Simulation summary

[r²SCAN] orthorhombic Bi1 Nb12 Sn3 (Pmmm, No. 47): formation energy from the elements = -0.18 eV/atom
[r²SCAN] CrCoRuSi (F-43m): formation energy from the elements = -0.33 eV/atom
[r²SCAN] tetragonal Heusler Rh₂FeSb: formation energy from the elements = -0.26 eV/atom
[r2SCAN+rVV10] SrPb2I6 (C2/m): formation energy from the elements = -1.13 eV/atom
[r²SCAN] orthorhombic La1 Pd1 Y2 (Cmcm, No. 63): formation energy from the elements = -0.44 eV/atom
[r2SCAN+rVV10] monoclinic Cl3 Dy1 N1 Sm1 (C2/m, No. 12): formation energy from the elements = -2.53 eV/atom
[r²SCAN] monoclinic Al2 La8 Pd1 (C2/m, No. 12): formation energy from the elements = -0.32 eV/atom
[r2SCAN+rVV10] tetragonal Cs3 F2 H1 (I4/mmm, No. 139): formation energy from the elements = -2.04 eV/atom